First-principles data

gaseous CrCp(CO)(NO), name: carbonyl(cyclopentadienyl)(nitrosyl)chromium by binary-encounter-Bethe (BEB) theory on G0W0 levels//ωB97X-D3(BJ) (remark: not checked against measurements; spin-contaminated) → total EI cross section (50 eV) 20.3 Å², total EI cross section (70 eV) 21.9 Å², total EI cross section (100 eV) 21.9 Å², total EI cross section (200 eV) 18.1 Å², total EI cross section (500 eV) 11.1 Å², total EI cross section (1000 eV) 6.83 Å²
gaseous BMe(NH3), name: ammine(methyl)boron by binary-encounter-Bethe (BEB) theory on G0W0 levels//ωB97X-D3(BJ) (remark: not checked against measurements) → total EI cross section (50 eV) 9.81 Å², total EI cross section (70 eV) 9.95 Å², total EI cross section (100 eV) 9.37 Å², total EI cross section (200 eV) 7.14 Å², total EI cross section (500 eV) 4.08 Å², total EI cross section (1000 eV) 2.44 Å²
gaseous PH(NEtMe)2, name: bis(ethylmethylamino)phosphine by binary-encounter-Bethe (BEB) theory on Hartree-Fock orbitals with an ωB97M-V threshold (remark: not checked against measurements) → total EI cross section (50 eV) 22.6 Å², total EI cross section (70 eV) 24.1 Å², total EI cross section (100 eV) 23.5 Å², total EI cross section (200 eV) 18.6 Å², total EI cross section (500 eV) 10.9 Å², total EI cross section (1000 eV) 6.57 Å²
gaseous TiCpH2, name: (cyclopentadienyl)dihydridotitanium by binary-encounter-Bethe (BEB) theory on G0W0 levels//ωB97X-D3(BJ) (remark: not checked against measurements) → total EI cross section (50 eV) 16.0 Å², total EI cross section (70 eV) 16.7 Å², total EI cross section (100 eV) 16.1 Å², total EI cross section (200 eV) 12.7 Å², total EI cross section (500 eV) 7.47 Å², total EI cross section (1000 eV) 4.53 Å²
gaseous Mo(NtBu)(OH)2, name: (tert-butylimido)dihydroxomolybdenum by binary-encounter-Bethe (BEB) theory on G0W0 levels//ωB97X-D3(BJ) (remark: not checked against measurements; a ground state's spin is unsure) → total EI cross section (50 eV) 22.4 Å², total EI cross section (70 eV) 23.8 Å², total EI cross section (100 eV) 23.3 Å², total EI cross section (200 eV) 18.7 Å², total EI cross section (500 eV) 11.1 Å², total EI cross section (1000 eV) 6.78 Å²
gaseous AlH(NHMe), name: hydrido(methylamido)aluminium by binary-encounter-Bethe (BEB) theory on G0W0 levels//ωB97X-D3(BJ) (remark: not checked against measurements) → total EI cross section (50 eV) 9.49 Å², total EI cross section (70 eV) 9.66 Å², total EI cross section (100 eV) 9.11 Å², total EI cross section (200 eV) 6.94 Å², total EI cross section (500 eV) 3.95 Å², total EI cross section (1000 eV) 2.36 Å²
gaseous Ti(NMe2)(OH), name: (dimethylamido)(hydroxo)titanium by binary-encounter-Bethe (BEB) theory on G0W0 levels//ωB97X-D3(BJ) (remark: not checked against measurements) → total EI cross section (50 eV) 14.7 Å², total EI cross section (70 eV) 15.6 Å², total EI cross section (100 eV) 15.3 Å², total EI cross section (200 eV) 12.3 Å², total EI cross section (500 eV) 7.35 Å², total EI cross section (1000 eV) 4.49 Å²
gaseous Mo(NtBu)2(OH), name: bis(tert-butylimido)(hydroxo)molybdenum by binary-encounter-Bethe (BEB) theory on G0W0 levels//ωB97X-D3(BJ) (remark: not checked against measurements) → total EI cross section (50 eV) 33.8 Å², total EI cross section (70 eV) 35.7 Å², total EI cross section (100 eV) 34.8 Å², total EI cross section (200 eV) 27.7 Å², total EI cross section (500 eV) 16.3 Å², total EI cross section (1000 eV) 9.86 Å²